Relaxed structures from a DFT study of W on Hf's site in HfZrO4 (P21)

They can include metastable forms and reference structures, such as a clean host or a free molecule. Learned potentials proposed many of the starting structures, and made any amorphous part.

A periodic cell (Hf15O64WZr16, charge -4), relaxed in r2SCAN with forces of up to 0.16 eV/Å left:
96
Lattice="-0.0046 0 10.5321 10.0993 0 5.2652 -0.0023 10.1551 5.266" pbc="T T T"
Zr 1.145 2.681 2.424
O 2.861 3.308 3.37
O 5.253 1.293 3.895
O 0.261 1.37 3.867
O 0.185 6.388 3.892
O 0.17 3.893 4.078
O 2.846 0.691 4.52
O 7.879 0.745 4.566
O 2.913 5.718 4.587
Hf 3.869 2.505 5.055
Hf 1.169 0.039 5.422
Hf 6.195 0.015 5.423
Hf 1.202 5.114 5.474
O 2.067 7.851 5.782
O 2.177 3.224 5.932
O 7.242 3.276 5.956
W 1.407 9.871 6.084
O 9.955 1.359 6.443
O 4.824 1.263 6.472
O 4.833 6.313 6.499
O 4.873 3.782 6.713
O 2.13 0.695 7.196
O 7.23 0.729 7.152
O 7.183 5.789 7.207
O 2.121 5.594 7.27
Zr 6.246 2.498 7.742
Zr 1.167 2.575 7.728
Zr 1.209 7.665 7.67
Zr 6.198 7.633 7.758
Zr 3.627 10.002 7.92
Zr 9.095 0.039 8.002
Zr 3.83 0.017 8.118
Zr 3.865 5.028 8.135
Zr 8.897 5.145 8.093
O 2.896 3.156 8.636
O 7.932 3.284 8.6
O 2.977 8.114 8.606
O 7.937 8.298 8.605
O 0.016 1.442 8.966
O 5.232 1.259 9.114
O 5.255 6.316 9.163
O 0.146 6.414 9.18
O 0.193 3.892 9.344
O 5.252 8.872 9.317
O 5.189 3.771 9.416
O 0.143 8.943 9.396
O 7.923 0.79 9.798
O 2.871 0.64 9.871
O 2.864 5.806 9.881
O 7.886 5.799 9.852
Hf 8.944 7.651 10.342
Hf 8.935 2.57 10.355
Hf 3.895 7.617 10.389
Hf 3.735 2.412 10.467
Hf 6.273 0.014 10.672
Hf 6.205 5.034 10.727
Hf 1.137 5.196 10.713
O 7.26 3.277 11.234
O 2.185 3.488 11.216
O 7.206 8.327 11.206
O 2.189 8.357 11.219
O 4.966 1.244 11.685
O 9.908 1.292 11.671
O 4.841 6.329 11.749
O 9.87 6.331 11.756
O 9.897 3.822 11.939
O 9.759 8.829 11.878
O 4.857 8.892 11.934
O 4.874 3.774 12.014
O 2.43 1.252 12.297
O 7.254 0.702 12.447
O 2.116 5.84 12.508
O 7.188 5.783 12.477
Zr 6.221 2.492 13.034
Zr 6.25 7.65 12.994
Zr 1.164 7.709 13.061
Zr 3.845 5.087 13.336
Zr 8.96 0.027 13.358
Zr 8.917 5.121 13.351
O 2.953 8.274 13.841
O 7.901 3.307 13.88
O 7.935 8.326 13.877
O 5.237 6.358 14.409
O 5.214 3.822 14.634
O 0.196 8.937 14.608
O 5.279 8.902 14.577
O 7.877 5.835 15.128
Hf 8.95 2.535 15.607
Hf 3.904 7.591 15.617
Hf 8.91 7.659 15.633
Hf 6.211 5.054 15.99
O 7.246 8.365 16.518
O 9.861 6.431 17.058
O 9.861 3.905 17.179
O 4.869 8.83 17.153
O 9.919 8.932 17.213
